First-principles data

[HSE06 on r2SCAN+rVV10 geometries] tetragonal (P42/nmc) ZrO2:La with La at a cation-site fraction of 6.25% and compensating V_O at an O-site fraction of 1.56%, epitaxially strained to the (111) plane of the polar phase at -3% biaxial strain, in its own lowest-energy orientation, single Zr30La2O63 SQS (remark: not checked against measurements; the tetragonal cell is distorted, and is tetragonal only on average): E_HOMO − E_HOMO(polar Pca2_1 film), anion-aligned = -0.12 eV, ΔE_C relative to the polar Pca21 film (aligned at the anions) = 0.26 eV